Simulation summary

r2SCAN+D3(BJ) predicts that Pt3SeS5 (R3) has a formation energy of -0.49 eV per atom.

vdW-DF-C09 predicts that SnCd4Te5 (tin cadmium telluride) (R3m) (remark: doubtful: it includes the strain energy of another functional's geometry) has a formation energy of -0.20 eV per atom.

RPA@PBEsol predicts that intermetallic CoPt3 (I4/mmm) (remark: doubtful: it includes the strain energy of another functional's geometry) has a formation energy of -0.10 eV per atom.

r2SCAN+rVV10 gives Ti3V2 (R-3m) (remark: doubtful: it includes the strain energy of another functional's geometry) a formation energy of 0.09 eV per atom.

SevenNet-0 (machine-learned potential) predicts that Ca2LaRuO6 (C2/m) has a formation energy of -2.39 eV per atom.

TM predicts that intermetallic Fe5Ni6Al (Immm) (remark: doubtful: it includes the strain energy of another functional's geometry) has a formation energy of -0.15 eV per atom.

HSE gives TaTe3Se (Ama2) a formation energy of -0.38 eV per atom.

RPA@r2SCAN gives V2CS (P6_3/mmc) a formation energy of -0.85 eV per atom.

r2SCAN+rVV10 predicts that BiY2FeO6 (R3) (remark: not the ground state) has a formation energy of -2.63 eV per atom.

optPBE-vdW gives Co8InGeAl6 (Fmmm) (remark: doubtful: it includes the strain energy of another functional's geometry) a formation energy of -0.38 eV per atom.

HSE06+D3(BJ) gives NbW3S3Se5 (P3m1) (remark: doubtful: it includes the strain energy of another functional's geometry) a formation energy of -0.81 eV per atom.

mBEEF gives AgCu2In4 (R-3m) (remark: doubtful: it includes the strain energy of another functional's geometry) a formation energy of -0.06 eV per atom.

r²SCAN predicts that Y6LuGaO (yttrium lutetium gallium oxide) (F-43m) has a formation energy of -0.77 eV per atom.

r²SCAN gives intermetallic Ag3CuAl2 (Amm2) (remark: doubtful: it includes the strain energy of another functional's geometry) a formation energy of -0.06 eV per atom.

GGA-PBEsol gives ZrWO4 (I41/amd) a formation energy of -2.45 eV per atom.

MACE-MPA-0 (machine-learned potential) predicts that intermetallic CaLa2Ni4Ga2 (C2/m) has a formation energy of -0.47 eV per atom.